DFT results

We ran r²SCAN on CuGaCl4 in #112 (remark: signs depend on the cell's orientation) and found that its r41^el is 0.11 pm/V and its r63^el is 0.12 pm/V.

We ran r²SCAN with spin–orbit coupling on holes in the valence band of Ge2TeSe in #26 (remark: The undoped crystal's own electrons and holes change the coefficient by 10 μV/K or more up to 10¹⁹ per cm³ at 600 K and up to 10²⁰ at 900 K, and the second set's often at heavier doping and lower temperature too. Those values hang on the gap, and on giving electrons and holes the same relaxation time. r2SCAN usually makes a gap too narrow. HSE06 gives these bands a gap of 0.36 eV) and found that its absolute Seebeck coefficient S(T = 900 K) at doping level N = 1e+18 cm⁻³ is 65 μV K⁻¹, its absolute Seebeck coefficient S(T = 900 K) at doping level N = 1e+19 cm⁻³ is 129 μV K⁻¹, its absolute Seebeck coefficient S(T = 900 K) at doping level N = 1e+20 cm⁻³ is 258 μV K⁻¹ and its absolute Seebeck coefficient S(T = 900 K) at doping level N = 1e+21 cm⁻³ is 117 μV K⁻¹.

We ran r²SCAN on ZrTiAs in #139 and found that its average Zr vibrational frequency ω_av is 170 cm⁻¹, its average Ti vibrational frequency ω_av is 240 cm⁻¹ and its average As vibrational frequency ω_av is 196 cm⁻¹.

We ran r²SCAN on TiGeO4 in #119 (at 600 K) and found that its wavenumber below which vibrational modes carry 50% of the heat current is 104 cm⁻¹ and its wavenumber below which vibrational modes carry 90% of the heat current is 322 cm⁻¹.

When Tb3WO6(BO3) in P63 (at 600 K) is calculated with r²SCAN, the median free path ℓ of the phonons that carry heat is 12 nm, the median speed of heat-carrying phonons is 2.7 km/s and the median heat-carrier lifetime is 4.0 ps.

When Cs3Mo2Cl9 in #194 is calculated with r²SCAN+U+rVV10, the average Cs vibrational frequency ω_av is 56 cm⁻¹, the average Mo vibrational frequency ω_av is 180 cm⁻¹ and the average Cl vibrational frequency ω_av is 172 cm⁻¹.

We ran r²SCAN on NiCr3S6 in #148 (at 600 K) and found that its cutoff frequency for 50% of the phonon heat transport in 100 nm grains is 74 cm⁻¹ and its cutoff frequency for 90% of the phonon heat transport in 100 nm grains is 150 cm⁻¹.

We ran r²SCAN+rVV10 on MgHgSe2 in Cm (at 300 K) and found that its cutoff frequency for 50% of the phonon heat transport in 100 nm grains is 52 cm⁻¹ and its cutoff frequency for 90% of the phonon heat transport in 100 nm grains is 187 cm⁻¹.

When LaC2IO6 in #15 is calculated with r²SCAN, the vibrational free energy at 50 K is 96 meV per atom, the vibrational free energy at 100 K is 93 meV per atom, the vibrational free energy at 200 K is 82 meV per atom, the vibrational free energy at 298 K is 63 meV per atom, the vibrational free energy at 600 K is -25 meV per atom and the vibrational free energy at 1000 K is -191 meV per atom.

When AlCrMoO6 in #102 is calculated with HSE06, the electronic part of the relative permittivity (ε_el) is 5.64, the index of refraction is 2.37, the refractive index anisotropy (Δn) is 0.110, the electronic zero-frequency reflectivity R(0) is 0.166 and the α_e is 13.0 Å³ per formula unit.

When Sr4Bi2O in #139 is calculated with HSE06 with spin–orbit coupling, the intrinsic thermopower at 600 K with a scattering rate proportional to the density of states is -292 μV K⁻¹ and the intrinsic thermopower at 900 K with a scattering rate proportional to the density of states is -206 μV K⁻¹.

When CaPdZnSi2 in I-4m2 is calculated with r²SCAN, the superconducting critical temperature T_c at μ* = 0.10 is 0.00 K and the superconducting critical temperature T_c at μ* = 0.16 is 0.00 K.

We ran r²SCAN on Ba2ZnSc(BO3)3 in #2 (at 600 K) and found that its single-grain lattice thermal conductivity κ_l (a axis, 100 nm grain) is 1.1 W/(m·K), its κ_L along b in a single 100 nm grain is 1.2 W/(m·K) and its lattice thermal conductivity κ_L of an individual 100 nm crystallite along the c axis is 1.3 W/(m·K).

We ran r²SCAN on ZrTiSbP in P63mc and found that its ħω_ph at 50% of cumulative ρ(77 K) is 20 meV.

We ran r²SCAN+rVV10 on Sr5As2OSe in #36 and found that its phonon cutoff frequency is 446 cm⁻¹, its highest long-wavelength LO phonon frequency ω_LO is 405 cm⁻¹, its average phonon wavenumber is 141 cm⁻¹, its Debye characteristic temperature from the first moment of the phonon spectrum is 271 K, its largest phonon band gap is 53 cm⁻¹ and its ZPVE is 26.3 meV per atom.

When UPdAs2 in #129 is calculated with r²SCAN, the average volume per atom is 19.4 Å³ per atom.

We ran r²SCAN on Na2GeO3 in #36 (at 300 K) and found that its single-grain lattice thermal conductivity κ_l (a axis, 100 nm grain) is 2.9 W/(m·K), its κ_L along b in a single 100 nm grain is 3.2 W/(m·K) and its lattice thermal conductivity κ_L of an individual 100 nm crystallite along the c axis is 4.5 W/(m·K).

When Ca4NF5 in #71 is calculated with r²SCAN, the α_e is 2.94, the polaron binding energy for electrons is 176 meV, the m*_pol (electron) is 1.0 m₀, the valence-band Fröhlich constant is 7.27 and the mean longitudinal optical phonon energy is 58 meV.

When Cs2LiMnO4 in #36 is calculated with r²SCAN+U, the formation energy from the elements is -1.89 eV atom⁻¹.

We ran r²SCAN on Lu2Si2O7 in #14 and found that its distance to the convex hull is 0.0 meV per atom, its crystal binding energy relative to isolated atoms is 6.93 eV atom⁻¹ and its crystallographic density D_x is 6.30 g/cc. Experiment gives Lu2Si2O7 (thortveitite type, monoclinic, C2/m) a density of 6.23 g/cm³.

When CuAuIn2Te4 in #82 is calculated with r²SCAN+rVV10 (remark: without LO-TO splitting), the top zone-centre optical mode is 176 cm⁻¹.

We ran r²SCAN with spin–orbit coupling on electrons in SrC2O2N2 in R3c and found that its absolute Seebeck coefficient S(T = 300 K) at doping level N = 1e+18 cm⁻³ is -718 μV K⁻¹, its absolute Seebeck coefficient S(T = 300 K) at doping level N = 1e+19 cm⁻³ is -519 μV K⁻¹, its absolute Seebeck coefficient S(T = 300 K) at doping level N = 1e+20 cm⁻³ is -321 μV K⁻¹ and its absolute Seebeck coefficient S(T = 300 K) at doping level N = 1e+21 cm⁻³ is -124 μV K⁻¹.

We ran HSE06 with spin–orbit coupling on conduction-band electrons in NaMgBO3 in #15 and found that its maximum power factor per unit relaxation time (PF/τ) at 300 K is 2.9 ×10¹⁰ W/(m K² s), its maximum power factor per unit relaxation time (PF/τ) at 600 K is 8.2 ×10¹⁰ W/(m K² s) and its maximum power factor per unit relaxation time (PF/τ) at 900 K is 15 ×10¹⁰ W/(m K² s).

When conduction-band electrons in Cu3Mg2SbO6 in #167 is calculated with HSE06 with spin–orbit coupling, the maximum power factor per unit relaxation time (PF/τ) at 300 K is 3.2 ×10¹⁰ W/(m K² s), the maximum power factor per unit relaxation time (PF/τ) at 600 K is 9.1 ×10¹⁰ W/(m K² s) and the maximum power factor per unit relaxation time (PF/τ) at 900 K is 16 ×10¹⁰ W/(m K² s).

When KLi2As in #59 is calculated with HSE06 with spin–orbit coupling, the relaxation-time-normalized electrical conductivity of the undoped crystal parallel to the a axis at 900 K is 0.0015 ×10¹⁸ per Ω m s, the intrinsic b-axis conductivity normalised by the relaxation time τ at 900 K is 0.0013 ×10¹⁸ per Ω m s and the intrinsic electrical conductivity in the c direction divided by the relaxation time at 900 K is 0.00097 ×10¹⁸ per Ω m s.

We ran HSE06 with spin–orbit coupling on holes in the valence band of BaPdS2 in #63 and found that its absolute Seebeck coefficient S(T = 900 K) at doping level N = 1e+18 cm⁻³ is 682 μV K⁻¹, its absolute Seebeck coefficient S(T = 900 K) at doping level N = 1e+19 cm⁻³ is 551 μV K⁻¹, its absolute Seebeck coefficient S(T = 900 K) at doping level N = 1e+20 cm⁻³ is 353 μV K⁻¹ and its absolute Seebeck coefficient S(T = 900 K) at doping level N = 1e+21 cm⁻³ is 156 μV K⁻¹.

We ran HSE06 with spin–orbit coupling on holes in the valence band of Li4Ba3Sn8 in #12 and found that its absolute Seebeck coefficient S(T = 900 K) at doping level N = 1e+18 cm⁻³ is -48 μV K⁻¹, its absolute Seebeck coefficient S(T = 900 K) at doping level N = 1e+19 cm⁻³ is -48 μV K⁻¹, its absolute Seebeck coefficient S(T = 900 K) at doping level N = 1e+20 cm⁻³ is -42 μV K⁻¹ and its absolute Seebeck coefficient S(T = 900 K) at doping level N = 1e+21 cm⁻³ is 46 μV K⁻¹.

When Y2CrSbO7 in #74 (at 600 K) is calculated with r²SCAN+U, the cutoff frequency for 50% of the phonon heat transport in 100 nm grains is 84 cm⁻¹ and the cutoff frequency for 90% of the phonon heat transport in 100 nm grains is 414 cm⁻¹.

When Sr6Y2Al4O15 in #5 is calculated with r²SCAN, the n_b is 1.798, the refractive index for light polarized at θ = 35° from z and φ = 0° from x is 1.809 and the refractive index for light polarized at θ = 55° from z and φ = 180° from x is 1.817.

We ran HSE06 with spin–orbit coupling on holes in the valence band of Rb2TeSe4 in #12 and found that its maximum power factor per unit relaxation time (PF/τ) at 300 K is 21 ×10¹⁰ W/(m K² s), its maximum power factor per unit relaxation time (PF/τ) at 600 K is 39 ×10¹⁰ W/(m K² s) and its maximum power factor per unit relaxation time (PF/τ) at 900 K is 45 ×10¹⁰ W/(m K² s).

When holes in the valence band of Zn2GeSiAs4 in #121 is calculated with r²SCAN with spin–orbit coupling (remark: The undoped crystal's own electrons and holes change the coefficient by 10 μV/K or more up to 10¹⁹ per cm³ at 300 K, up to 10²⁰ at 600 K and up to 10²⁰ at 900 K, and the second set's often at heavier doping and lower temperature too. Those values, of which some even have their sign reversed, hang on the overlap, and on giving electrons and holes the same relaxation time. r2SCAN can close a real gap. HSE06 gives these bands a gap of 0.35 eV), the maximum PF/τ at 300 K with a Seebeck coefficient of at least 100 μV/K in magnitude is 7.5 ×10¹⁰ W/(m K² s) and the maximum PF/τ at 600 K with a Seebeck coefficient of at least 100 μV/K in magnitude is 29 ×10¹⁰ W/(m K² s).

We ran r²SCAN+rVV10 and r²SCAN on BaHgSnS4 in #40 and found that its wavenumber of the most intense Raman band is 340 cm⁻¹, its percentage contribution of the strongest mode to the total integrated Raman intensity is 31, its scattering efficiency of the strongest Raman-active phonon is 1600 ×10⁻⁹ per cm per sr, its combined scattering efficiency of all Raman-active modes is 5100 ×10⁻⁹ per cm per sr and its orientationally averaged clamped-ion permittivity is 5.37.